First-principles data

With PET-MAD-S 1.6 (machine-learned potential), we obtain for SnPb2ZnSeTe3 (Pm, No. 6) a Hill-averaged shear modulus G_H of 13.19 GPa, an aggregate Young's modulus Y (VRH) of 33.78 GPa, a highest Γ-point phonon frequency of the simulation cell of 152.0 1/cm, a mixing energy relative to Pb3ZnSeTe3 and Sn3ZnSeTe3 in the Amm2 structure of -0.581 meV per atom, a ν_VRH of 0.281 and a longitudinal sound velocity v_l (polycrystalline) of 2.539 km/s.
Calculations on FeIn2 (Fmmm, No. 69) with PBEsol (remark: not the ground state) yield a N(E) within ~0.4 eV of E_F of 0.719 states/eV per atom, a Hill-averaged shear modulus G_H of 28.42 GPa, an aggregate Young's modulus Y (VRH) of 75.22 GPa, a highest Γ-point phonon frequency of the simulation cell of 232.4 1/cm, a max. atomic spin moment m_s of 1.916 Bohr magnetons and a ν_VRH of 0.323.
With r2SCANh, we obtain for Al5As2Sb3 (I-4m2) (-2% biaxial strain in the (001) plane) a calculated minimum direct band gap of 1.579 eV.
Calculations on CsRbIn2Br6 (Cm, No. 8) with PBEsol yield a calculated minimum direct band gap of 2.616 eV.
With PBEsol, we obtain for ZrRu2TaN4 (P2/m, No. 10) a softest optical mode frequency at q = 0 (negative if unstable) of -112.9 1/cm.
Calculations on SrCu2SiSe4 (I-42m, No. 121) with MACE-MPA-0 (machine-learned potential) yield a mean atomic volume of 22.9 Å³ per atom.
Calculations on Cs2MgPbSe4 (I-42m, No. 121) with PBEsol yield a calculated VBM–CBM gap of 1.09 eV.
With PBEsol, we obtain for HfTaNbCu (F-43m, No. 216) a bulk resistivity at room temperature of 23.0 μΩ-cm.